polar Pca2₁ Hf0.5Zr0.5O2 containing Eu on 12.5% of cation sites together with compensating O-site vacancies on 3.12% of O sites (zero stress, one Hf14Zr14Eu4O62 special quasirandom structure (SQS)) was studied in GGA-PBEsol, where its mean strain-clamped static permittivity, electronic plus ionic equals 25.9, its εa at fixed strain (static, long axis) equals 22.1, its ε22^S (static) equals 26.3 and its εc at fixed strain (static, polar axis) equals 29.2.

a (100)-oriented anatase TiO2/SnO2 superlattice (3 and 1 cation planes in turn, stress-free, space group Pmma, the ideal anatase cell's axes, single domain at 0 K and fixed strain) was studied in GGA-PBEsol (remark: the same calculation in r2SCAN+rVV10 missed its lab check), where its orientationally averaged static dielectric constant equals 51.8, its cross-plane static dielectric constant κ equals 63.3, its static relative permittivity along the a axis equals 63.3, its static permittivity in the b direction equals 69.9 and its c-axis static κ equals 22.3.

Within GGA-PBEsol, tetragonal (P42/nmc) HfO2:Sc with Sc at a cation-site fraction of 12.5% and compensating V_O at an O-site fraction of 3.12% (on a (001) polar-phase template at 0% epitaxial strain, in its own energetically favored orientation, one Hf28Sc4O62 quasirandom configuration) (remark: the same calculation in r2SCAN+rVV10 missed its lab check; the tetragonal cell is distorted, and is tetragonal only on average) is found to have a mean strain-clamped static permittivity, electronic plus ionic of 31.9, a static εzz at fixed strain, z along the film normal and the fourfold axis normal to z of 33.9, a smallest principal component of the clamped static dielectric tensor of 20.5, an intermediate principal clamped static permittivity ε^S of 34.1 and a highest principal component of the static clamped-strain permittivity of 41.2.

tetragonal (P42/nmc) Hf0.5Zr0.5O2:Pr with Pr at a cation-site fraction of 12.5% and compensating V_O at an O-site fraction of 3.12% (zero stress, one Hf14Zr14Pr4O62 special quasirandom structure (SQS)) was studied in r²SCAN (remark: the same calculation in r2SCAN+rVV10 missed its lab check; the tetragonal cell is distorted, and is tetragonal only on average; the atoms moved further after the cell was relaxed, which leaves some stress), where its mean strain-clamped static permittivity, electronic plus ionic equals 33.2, its smallest principal component of the clamped static dielectric tensor equals 24.8, its intermediate principal clamped static permittivity ε^S equals 35.7 and its highest principal component of the static clamped-strain permittivity equals 39.0.

Within r²SCAN, P21/c monoclinic ZrO2 in which N occupies 1.56% and Cl occupies 1.56% of the anion sites (Zr32O62NCl supercell, zero stress) is found to have a mean strain-clamped static permittivity, electronic plus ionic of 20.7, a smallest principal component of the clamped static dielectric tensor of 17.1, an intermediate principal clamped static permittivity ε^S of 21.7 and a highest principal component of the static clamped-strain permittivity of 23.1.

Within r²SCAN, tetragonal (P42/nmc) ZrO2:Sc with Sc at a cation-site fraction of 12.5% and compensating V_O at an O-site fraction of 3.12% (on a (111) polar-phase template at +2% epitaxial strain, in its own energetically favored orientation, one Zr28Sc4O62 quasirandom configuration) (remark: the same calculation in r2SCAN+rVV10 missed its lab check; the tetragonal cell is distorted, and is tetragonal only on average) is found to have a mean strain-clamped static permittivity, electronic plus ionic of 31.3, an out-of-plane static permittivity at fixed strain, fourfold axis about 55° from the film normal of 25.8, a smallest principal component of the clamped static dielectric tensor of 20.9, an intermediate principal clamped static permittivity ε^S of 31.8 and a highest principal component of the static clamped-strain permittivity of 41.1.

perovskite CaTiO3 with 1 Na for Ca and 1 F for O in 8 formula units (lowest arrangement found, stress-free, space group Pm, pseudocubic axes a ≤ b ≤ c, single domain at 0 K and fixed strain) was studied in LDA (remark: the same calculation in r2SCAN+rVV10 missed its lab check; the perovskite cell's tilts and polarity may come from its cation order; functionals disagree over twofold along one direction; the cell is polar, so this may be a frozen ferroelectric's response; r2SCAN+rVV10 overestimates undoped CaTiO3's permittivity), where its orientationally averaged static dielectric constant equals 117, its static relative permittivity along the a axis equals 136, its static permittivity in the b direction equals 134 and its c-axis static κ equals 82.2.

perovskite-phase BaTiO3 with Pb occupying 4 of the Ba sites in 8 formula units (constant-strain, single-domain values at 0 K for one stress-free quasirandom P42mc structure, pseudocubic axes ordered a ≤ b ≤ c) was studied in LDA (remark: the same calculation in r2SCAN+rVV10 missed its lab check; the cell is polar, so this may be a frozen ferroelectric's response), where its orientationally averaged static dielectric constant equals 184, its static relative permittivity along the a axis equals 257, its static permittivity in the b direction equals 257 and its c-axis static κ equals 37.7.

tetragonal (P42/nmc) Hf0.5Zr0.5O2 with Ca on 6.25% of the cation sites and Ta on 12.5% of the cation sites (stress-free, one quasi-random Hf13Zr13Ta4Ca2O64 cell) was studied in HSE (remark: the same calculation in r2SCAN+rVV10 missed its lab check; the tetragonal cell is distorted, and is tetragonal only on average; linear only in small fields), where its mean strain-clamped static permittivity, electronic plus ionic equals 33.7, its smallest principal component of the clamped static dielectric tensor equals 18.3, its intermediate principal clamped static permittivity ε^S equals 34.5 and its highest principal component of the static clamped-strain permittivity equals 48.3.

Within LDA, Ruddlesden-Popper Sr5Ti4O13 with 2 La for Sr and 2 Na for Sr in 2 formula units (lowest arrangement found, stress-free, space group P1, the ideal Ruddlesden-Popper cell's axes a ≤ b, single domain at 0 K and fixed strain) (remark: the same calculation in r2SCAN+rVV10 missed its lab check; the cell is polar, so this may be a frozen ferroelectric's response) is found to have an orientationally averaged static dielectric constant of 78.8, a static relative permittivity along the a axis of 108, a static permittivity in the b direction of 104 and a c-axis static κ of 24.5.

tetragonal (P42/nmc) Hf0.25Zr0.75O2 with Ga on 12.5% of the cation sites and compensating vacancies on 3.12% of the O sites (stress-free, one quasi-random Zr21Hf7Ga4O62 cell) was studied in LDA (remark: the same calculation in r2SCAN+rVV10 missed its lab check; the tetragonal cell is distorted, and is tetragonal only on average), where its mean strain-clamped static permittivity, electronic plus ionic equals 32.7, its smallest principal component of the clamped static dielectric tensor equals 24.5, its intermediate principal clamped static permittivity ε^S equals 29.0 and its highest principal component of the static clamped-strain permittivity equals 44.7.

Within r²SCAN+rVV10, HfO2:Ho (12.5 cat%) in the monoclinic P21/c phase with compensating V_O on 3.12% of sites (zero stress, one Hf28Ho4O62 special quasirandom structure (SQS)) is found to have a mean strain-clamped static permittivity, electronic plus ionic of 17.1, a smallest principal component of the clamped static dielectric tensor of 14.8, an intermediate principal clamped static permittivity ε^S of 17.5 and a highest principal component of the static clamped-strain permittivity of 19.0.

tetragonal (P42/nmc) Hf0.25Zr0.75O2:Gd with Gd at a cation-site fraction of 6.25% and compensating V_O at an O-site fraction of 1.56% (zero stress, one Zr23Hf7Gd2O63 special quasirandom structure (SQS)) was studied in GGA-PBEsol (remark: the same calculation in r2SCAN+rVV10 missed its lab check), where its mean strain-clamped static permittivity, electronic plus ionic equals 44.1, its smallest principal component of the clamped static dielectric tensor equals 23.2, its intermediate principal clamped static permittivity ε^S equals 49.1 and its highest principal component of the static clamped-strain permittivity equals 60.0.

Within HSE, monoclinic (P21/c) HfO2 with Sr on 6.25% of the cation sites and W on 6.25% of the cation sites (stress-free, one quasi-random Hf28Sr2W2O64 cell) is found to have a mean strain-clamped static permittivity, electronic plus ionic of 19.7, a smallest principal component of the clamped static dielectric tensor of 15.9, an intermediate principal clamped static permittivity ε^S of 20.4 and a highest principal component of the static clamped-strain permittivity of 22.7.

Within r²SCAN+rVV10 with PBEsol's Born charges and ε∞, Ba-substituted Ruddlesden-Popper Sr5Ti4O13 (2 Ba on Sr sites per 2 f.u.) (lowest arrangement found, stress-free, space group Cm, the ideal Ruddlesden-Popper cell's axes a ≤ b, single domain at 0 K and fixed strain) (remark: this method missed its lab check; a very soft mode makes the permittivity uncertain along one axis; functionals disagree on whether it's polar; the cell is polar, so this may be a frozen ferroelectric's response) is found to have an orientationally averaged static dielectric constant of 296, a static relative permittivity along the a axis of 417, a static permittivity in the b direction of 417 and a c-axis static κ of 53.6.

Ba-substituted rocksalt CaO (2 Ba_Ca per 16-f.u. cell) (one quasi-random cell, stress-free, space group Fmmm, pseudocubic axes a ≤ b ≤ c, single domain at 0 K and fixed strain) was studied in LDA (remark: the same calculation in r2SCAN+rVV10 missed its lab check), where its orientationally averaged static dielectric constant equals 25.0, its static relative permittivity along the a axis equals 23.2, its static permittivity in the b direction equals 23.2 and its c-axis static κ equals 28.5.